Computed values

Im-3m V(100) on Pnma NdRhO3(001); r2SCAN+rVV10 with HSE06 band edges (remark: this method failed a lab check: a barrier's change between two metals on one substrate; 4f levels left out); n-type SBH 0.936 eV; p-type SBH 1.33 eV
P2$_{1}$3 RhSi (110)/Pnma LaLuO$_{3}$ (001), fit 2; r2SCAN+rVV10 with HSE06 band edges (remark: this method failed a lab check: a barrier's change between two metals on one substrate); n-type SBH 2.92 eV; p-type SBH 3.63 eV
Pm$\bar{3}$m NiAl (111)/I4/m Ga$_{2}$Te$_{5}$ (100); r2SCAN+rVV10 with HSE06 band edges (remark: this method failed a lab check: a barrier's change between two metals on one substrate); n-type SBH 0.243 eV; p-type SBH 1.25 eV
Fm$\bar{3}$m NbN (100)/F$\bar{4}$3m ScNiSb (100); r2SCAN+rVV10 with HSE06 band edges (remark: this method failed a lab check: a barrier's change between two metals on one substrate); n-type SBH 0.118 eV; p-type SBH 0.242 eV
4H-SiC–amorphous Ga$_{2}$O$_{3}$ interface; r2SCAN with hybrid band edges (remark: a learned potential made the glass; this method failed a lab check: barrier for electrons); CBO (Ga$_{2}$O$_{3}$ relative to 4H-SiC) -1.01 eV [experiment: the interface of SiC with Ga2O3 (amorphous): conduction band offset = 0.89 eV (SiC's edge is the higher, amorphous Ga2O3 with 6H-SiC, by PVD, XPS Kraut method)]
I4/mmm NbPd$_{3}$ (112)/Pmc2$_{1}$ ScAlN$_{2}$ (010) [wurtzite (10-10)]; r2SCAN+rVV10 with HSE06 band edges (remark: this method failed a lab check: a barrier's change between two metals on one substrate); n-type SBH 1.85 eV; p-type SBH 2.36 eV
Au(111) on MgF2(101) (rutile structure); r2SCAN+rVV10 with HSE06 band edges; n-type SBH 3.92 eV
Fm$\bar{3}$m Al (100)/Fm$\bar{3}$m Rb$_{2}$S (111), fit 2; r2SCAN+rVV10 with HSE06 band edges (remark: this method failed a lab check: a barrier's change between two metals on one substrate); n-type SBH 2.45 eV; p-type SBH 0.506 eV
P6/mmm LaZn$_{5}$ (10$\bar{1}$0)/C2/m Al$_{2}$O$_{3}$ (100); r2SCAN+rVV10 with HSE06 band edges (remark: this method failed a lab check: a barrier's change between two metals on one substrate); n-type SBH 1.60 eV; p-type SBH 5.03 eV
MgF$_{2}$ (100) (rutile structure)–Sb (0001) interface; r2SCAN+rVV10 with HSE06 band edges; n-type SBH 2.49 eV
InGaP$_{2}$ (001) covered by Al; r2SCAN with HSE06 band edges (remark: this method failed a lab check: a barrier's change between two contacts on one III–V crystal; this method failed a lab check: a barrier's change between two nitrides or other such compounds on Si or Ge); n-type SBH 0.855 eV; p-type SBH 0.879 eV
In (001)–single-layer MoS$_{2}$ interface; r2SCAN+rVV10 with HSE06 band edges (remark: this method failed a lab check: a barrier's change between two contacts, against spectra); n-type SBH 0.357 eV; p-type SBH 1.72 eV
Im$\bar{3}$m Nb (110)/R$\bar{3}$m RbNdSe$_{2}$ (10$\bar{1}$4); r2SCAN+rVV10 with HSE06 band edges (remark: this method failed a lab check: a barrier's change between two metals on one substrate; 4f levels left out); n-type SBH 0.0918 eV; p-type SBH 2.42 eV
Fm$\bar{3}$m Pt (111)/Pna2$_{1}$ ZnSiN$_{2}$ (100); r2SCAN+rVV10 with HSE06 band edges (remark: this method failed a lab check: a barrier's change between two metals on one substrate); n-type SBH 2.94 eV; p-type SBH 1.94 eV
I4/mmm MoSi$_{2}$ (001)/I4/mmm La$_{2}$O$_{2}$Te (101), fit 2; r2SCAN+rVV10 with HSE06 band edges (remark: this method failed a lab check: a barrier's change between two metals on one substrate); n-type SBH 2.29 eV; p-type SBH 0.323 eV
Im-3m Nb(110) on R-3m CaCN2(01-12); r2SCAN+rVV10 with HSE06 band edges (remark: this method failed a lab check: a barrier's change between two metals on one substrate); n-type SBH 1.44 eV; p-type SBH 3.41 eV
Pm-3m TmTl(100) on P63/mmc YSF(10-10); r2SCAN+rVV10 with HSE06 band edges (remark: this method failed a lab check: a barrier's change between two metals on one substrate; 4f levels left out); n-type SBH 0.0795 eV; p-type SBH 3.45 eV
P6$_{3}$/mmc CrSb (10$\bar{1}$0)/Pm$\bar{3}$m TlBr (100); r2SCAN+rVV10 with HSE06 band edges (remark: this method failed a lab check: a barrier's change between two metals on one substrate); n-type SBH 0.929 eV; p-type SBH 0.921 eV
P63/mmc La(0001) on Fm-3m CdF2(111); r2SCAN+rVV10 with HSE06 band edges (remark: this method failed a lab check: a barrier's change between two metals on one substrate); n-type SBH 0.484 eV; p-type SBH 4.74 eV
P4/mbm Hf3Ge2(100) on Pmc21 InGaN2(110) [wurtzite (10-10)]; r2SCAN+rVV10 with HSE06 band edges (remark: this method failed a lab check: a barrier's change between two metals on one substrate); n-type SBH -0.348 eV; p-type SBH 1.94 eV
Ag(111) on TiO2(101) (anatase structure); r2SCAN+rVV10 with HSE06 band edges; n-type SBH 0.201 eV [experiment: Ag on TiO2: Schottky barrier for electrons = 0.9 eV (approximate, after annealing in air at 250 C for 1 h, I-V)]
Li$_{2}$O (110) (antifluorite structure)–Cu (111) interface; r2SCAN+rVV10 with HSE06 band edges; n-type SBH 3.69 eV
Fm$\bar{3}$m Cu (100)/I$\bar{4}$3m Li$_{3}$NbO$_{4}$ (100); r2SCAN+rVV10 with HSE06 band edges (remark: this method failed a lab check: a barrier's change between two metals on one substrate); n-type SBH 1.35 eV; p-type SBH 4.14 eV
Im$\bar{3}$m Cs (110)/R$\bar{3}$m KLaO$_{2}$ (10$\bar{1}$4); r2SCAN+rVV10 with HSE06 band edges (remark: this method failed a lab check: a barrier's change between two metals on one substrate); n-type SBH 1.69 eV; p-type SBH 3.44 eV
Pm$\bar{3}$m SmRh (110)/R$\bar{3}$m MgAl$_{2}$Se$_{4}$ (0001); r2SCAN+rVV10 with HSE06 band edges (remark: this method failed a lab check: a barrier's change between two metals on one substrate; 4f levels left out); n-type SBH 0.0592 eV; p-type SBH 1.90 eV
P6$_{3}$/mmc Cd (0001)/R$\bar{3}$m RbLaSe$_{2}$ (10$\bar{1}$4), fit 2; r2SCAN+rVV10 with HSE06 band edges (remark: this method failed a lab check: a barrier's change between two metals on one substrate); n-type SBH 0.939 eV; p-type SBH 1.93 eV
Fm$\bar{3}$m Ag (110)/Pnma ScAlO$_{3}$ (100); r2SCAN+rVV10 with HSE06 band edges (remark: this method failed a lab check: a barrier's change between two metals on one substrate); n-type SBH 2.67 eV; p-type SBH 3.87 eV
Au(001) on BaF2(111) (fluorite structure); r2SCAN+rVV10 with HSE06 band edges; n-type SBH 4.35 eV
Pm$\bar{3}$m ScAl$_{3}$ (100)/I$\bar{4}$2d ZnSnSb$_{2}$ (100); r2SCAN+rVV10 with HSE06 band edges (remark: this method failed a lab check: a barrier's change between two metals on one substrate); n-type SBH 0.382 eV; p-type SBH -0.0197 eV
Ir (111)–single-layer WS$_{2}$ interface; r2SCAN+rVV10 with HSE06 band edges (remark: this method failed a lab check: a barrier's change between two contacts, against spectra); n-type SBH 0.836 eV; p-type SBH 1.23 eV
Fm$\bar{3}$m Al (100)/Fm$\bar{3}$m CoO (100); r2SCAN+rVV10 with HSE06 band edges (remark: this method failed a lab check: a barrier's change between two metals on one substrate); n-type SBH 2.07 eV; p-type SBH 1.54 eV
Pnma PtSi (101)/P6$_{3}$/mmc InSe (0001); r2SCAN+rVV10 with HSE06 band edges (remark: this method failed a lab check: a barrier's change between two metals on one substrate); n-type SBH 0.128 eV; p-type SBH 0.994 eV